Calculated properties

r2SCAN run on Ba2 Ge4 Mg3 Zn1 (#115) finished: computed band gap = 0.00 eV
HSE06 run on H2 Li1 O3 P1 (#33) finished: computed band gap = 8.95 eV